At the r2SCAN+rVV10 level, a Si atom (bonded to 2 N and 2 C) of intact adsorbed SiMe2(NMe2)2 on adsorbate-free Al(111) (areal coverage of 0.91 per square nanometer) shows a min. Si-N bond distance of 1.72 Å, a Si-N bond length (max) of 1.85 Å, a Si–C bond length of 1.86 Å and a z − z(top heavy atom of the adsorbate-free surface) of 4.0 Å.